DFT results

r2SCAN meta-GGA predicts that LiAlO2 (R3m) has a lattice parameter a of 3.017 Å, a c of 15.24 Å, a crystal density of 2.733 g/cm3, a mean NN distance of 1.765 Å and an average distance from Al to its 4 nearest neighbors of 1.809 Å. In experiments on LiAlO2 (γ, P41212), the density is 2.55 g/cm³.
HSE06+D3(BJ) gives a 2D sheet of monoclinic W2Se3Te (No. 10) (thickness 1 layer) a calculated band-gap energy of 1.88 eV.
r2SCAN meta-GGA predicts that Al substituting for Zn in LaPt4Zn (Cmmm) (1 in 6) has a substitution energy E_sub of -1.21 eV.
DFT (PBEsol) gives tetragonal SrPtGa3(100) surface (No. 107) (slab thickness = 8.7 Å) a DOS within ~0.2 eV of EF of 0.457 states/eV per atom.
MACE-MPA-0 (machine-learned potential) predicts that rhombohedral CdInPSe (No. 160) (remark: without LO-TO splitting) has an ω_max(Γ) of 279 cm⁻¹.
DFT (PBEsol) gives the (110) surface of Zr4Mn (I4/m) (11.0 Å film) a DOS within ~0.2 eV of EF of 1.108 states/eV per atom.
r2SCAN meta-GGA predicts that trigonal BaCa2MgSn2O8 (No. 147) has an average electron effective mass of 0.41 m_0.
r2SCAN-L gives a neutral Rh-on-Ga antisite (RhGa) in trigonal RhPt2Ga2 (No. 164) (45-atom cell, μi = μi(pure element)) (remark: doubtful: it includes the strain energy of another functional's geometry) an E_f of 2.87 eV.
mBEEF predicts that Sn substituting for Al (12-fold site) in Ti6Ni7Al16 (Fm-3m) (1 in 16) has a DOS within ~0.4 eV of EF of 0.395 states/eV per atom.
PET-OMat-S (machine-learned potential) gives a neutral Si-on-Ge antisite (SiGe) in cubic Si4Sn3Ge (No. 215) (32-atom cell, μi = μi(pure element)) an E_f of 0.06 eV.
HISS gives a (100) film of SrIr2Si2 (about 8 Å thick (on the ordered crystal's own axes)) a work function of 3.75 eV.
Stillinger-Weber (force field) predicts that monoclinic CdHg5S3Se3 (No. 8) has a vt (polycrystal) of 1.755 km/s and a ΘD (elastic) of 196.5 K.
HSE06 hybrid DFT gives P incorporated on the S sublattice (PS) in orthorhombic Ti3S (No. 63) (1 out of 6) a substitution energy E_sub of -0.17 eV.
SevenNet-0+D3(BJ) (machine-learned potential) gives cubic V3Ga2C (No. 213) an E_form of -0.43 eV/atom.
r2SCAN+D3(BJ) gives the (010) surface of MgCdO2 (Pmmn) (9.0 Å film) an E_vac − E_VBM of 5.15 eV.
PET-MAD-S 1.6 (machine-learned potential) gives monoclinic NbSnPb (No. 9) a G_VRH of 45.52 GPa, an isotropic Young's modulus in the Voigt–Reuss–Hill (VRH) scheme of 116.1 GPa, a largest normal-mode wavenumber at the simulation cell's Brillouin-zone center of 223.7 cm⁻¹, an alloy formation enthalpy from the Fddd parent compounds NbSn2 and NbPb2 of 2.289 meV/atom, a Poisson's ratio νH in the Hill approximation of 0.275 and a longitudinal wave speed cL in a polycrystal of 3.849 km/s.
DFT-LDA gives Pb incorporated on the Li sublattice (PbLi) in monoclinic lithium triniobate (LiNb3O8) (No. 8) (1 out of 4) (remark: doubtful: it includes the strain energy of another functional's geometry) a substitution energy E_sub of 3.00 eV.
r2SCAN meta-GGA predicts that a neutral Co vacancy defect (VCo) (14-fold site) in tetragonal FeCo3Al2 (No. 123) (24-atom simulation cell) (remark: doubtful) has an average outward breathing displacement of the defect's nearest neighbours of -0.025 Å and a largest host-atom relaxation distance of 0.052 Å.
DFT (PBEsol) gives the (110) surface of RuPt3 (P4/mmm) (9.7 Å film) a calculated band-gap energy of 0.00 eV.
r2SCAN meta-GGA gives tetragonal ZrIr2In(100) surface (No. 139) (slab thickness = 4.3 Å) a mean NN distance of 2.588 Å, a z_max − z_min of the slab's atomic positions of 3.026 Å and a minimum distance between any two atoms of 2.526 Å.
WC gives the (110) surface of SrSc4Ni5 (P4/mmm) (9.0 Å film) a DOS within ~0.2 eV of EF of 0.682 states/eV per atom.
SCAN+rVV10 predicts that monoclinic Mo4S2TeSe5 (No. 6) has a volume of 20.6 Å3/atom.
r2SCAN meta-GGA gives the (010) surface of NbW4Mo2 (Fmm2) (8.9 Å film) a DOS within ~0.2 eV of EF of 0.725 states/eV per atom.
PET-MAD-S 1.6 (machine-learned potential) gives Pd3Au8 (C2/m) an incompressibility of 120 GPa.